Calculated properties

| compound | symmetry | functional | remark | result |
|---|---|---|---|---|
| Ge4O9Pb | C2 | HSE | - | calculated minimum vertical gap between the valence and conduction bands 5.41 eV; calculated band gap with SOC 4.91 eV; calculated minimum vertical band gap in the presence of SOC 5.04 eV |
| Ag3As2Na2Rb | R-3m | HSE | - | calculated minimum vertical gap between the valence and conduction bands 1.03 eV; calculated band gap with SOC 0.95 eV |
| RbCa2Cl5 | Immm | HSE | - | calculated minimum vertical gap between the valence and conduction bands 6.24 eV; calculated band gap with SOC 6.23 eV |
| Fr2HoAgF6 | Fm-3m | HSE | 4f levels left out | calculated minimum vertical gap between the valence and conduction bands 5.41 eV; calculated band gap with SOC 5.05 eV; calculated minimum vertical band gap in the presence of SOC 5.32 eV |
| Ra3USe7 | Imm2 | HSE | - | calculated minimum vertical gap between the valence and conduction bands 1.95 eV |
| C11H14N4 | P-1 | HSE | - | calculated minimum vertical gap between the valence and conduction bands 4.39 eV; calculated band gap with SOC 4.38 eV |
| CeNaO5V | C2/c | r²SCAN | - | calculated minimum vertical gap between the valence and conduction bands 2.36 eV |
| LiPbRbS2 | C2/m | HSE | - | calculated minimum vertical gap between the valence and conduction bands 2.55 eV; calculated band gap with SOC 2.36 eV; calculated minimum vertical band gap in the presence of SOC 2.40 eV |
| CsKO | R3m | HSE | - | calculated minimum vertical gap between the valence and conduction bands 3.13 eV; calculated band gap with SOC 2.54 eV |
| CaO6Os2 | P-31m | HSE | - | calculated minimum vertical gap between the valence and conduction bands 2.57 eV |
| C14H16N2O8Zn | P-1 | HSE | - | calculated minimum vertical gap between the valence and conduction bands 3.06 eV; calculated band gap with SOC 2.86 eV |
| C13H13NO2 | P21 | HSE | - | calculated minimum vertical gap between the valence and conduction bands 3.81 eV; calculated band gap with SOC 3.71 eV |